Calculated properties

transition-state theory on r²SCAN+rVV10 predicts that the reaction O-AlMeCl* + OH → O-AlCl(OH)* + Me (ligand's substitution by a radical; following O-H* + AlMe2Cl → O-AlMeCl* + CH4; the grafted Al is bonded to one O and one OH of the surface) on SiO2(101) surface (α-cristobalite) bearing 4.9 OH/nm² as single silanols (1.63 nm² surface cell) (remark: not checked against measurements; a barrierless path may exist; the saddle may be that of another motion; the surface has already gained unpaired spins) has a log10 of the rate constant of crossing the barrier in s⁻¹ (from the adsorbed state, 100 °C) of 8.7, a log10 of the rate constant of crossing the barrier in s⁻¹ (from the adsorbed state, 200 °C) of 9.2, a log10 of the rate constant of crossing the barrier in s⁻¹ (from the adsorbed state, 300 °C) of 9.5 and a log10 of the rate constant of crossing the barrier in s⁻¹ (from the adsorbed state, 400 °C) of 9.7.